Sn4AgPd3Ca2 (P-4m2, No. 115)
functional: optB88-vdW
remark: doubtful: it includes the strain energy of another functional's geometry
ΔE_f: -0.54 eV atom⁻¹

CoTi (Pnma, No. 62)
functional: MACE-MPA-0 (machine-learned potential)
atomic volume: 13.3 A^3/atom

CuCsSe (P63/mmc, No. 194)
functional: GW (G₀W₀@HSE06)
theoretical smallest valence-to-conduction band gap at the same k-point: 1.681 eV

Au2Ni3Ti (Cmmm, No. 65)
functional: LDA
N(E) within ~0.2 eV of E_F: 0.557 states/eV per atom

VAg5 (P2/m), at 1.5 GPa
functional: PBEsol+DMFT
highest long-lived on-site d-electron moment in the paramagnetic (PM) phase: 3.499 μ_B
largest equal-time local magnetic moment of any d shell: 3.632 μ_B

NbBaP2O8 (P-3m1, No. 164)
functional: LAK
N(E) within ~0.4 eV of E_F: 0.393 states/eV per atom

CoRu2Mo (Pmm2, No. 25)
functional: PBEsol
lowest ω_opt(Γ) (< 0 if imaginary): 131.6 cm-1

Mg2TeSO8 (P-4m2, No. 115)
functional: HSE06
ΔE_f: -1.77 eV atom⁻¹

Pd5SrGe2 (Immm, No. 71), at 6 GPa
functional: r2SCAN
atomic volume: 17.1 A^3/atom

MoAs2 (C2/m, No. 12), biaxial ε_∥ = +2%, (010) plane
functional: PBEsol
N(E) within ~0.2 eV of E_F: 0.389 states/eV per atom
strain energy: 13.77 meV/atom
average in-plane normal stress (+ tensile, − compressive): 6.366 GPa

PbLa3Te4 (Cmmm)
functional: HSE06
remark: doubtful: it includes the strain energy of another functional's geometry
ΔE_f: -1.41 eV atom⁻¹

HfZr3Se6Te2 (P3m1)
functional: r2SCAN-L
N(E) within ~0.4 eV of E_F: 0.199 states/eV per atom

RhKSe2 (R-3m, No. 166), ε_[0001] = +2%, uniaxial
functional: mBJ
electron effective mass m*: 0.44 m_e

TaK3SeTe3 (R3m, No. 160)
functional: PBEsol
remark: without LO-TO splitting
maximum zone-center phonon frequency (no LO-TO splitting): 278 cm-1

C4H5N2O3P (P21/c, No. 14)
functional: r2SCAN+D3(BJ)
distance from nitrogen to the closest atom in its first coordination shell: 1.328 Å
d_max from N to its first coordination shell: 1.499 Å

NdRbS2 (R-3m, No. 166)
functional: TASK
magnetization M: 0.75 μ_B/atom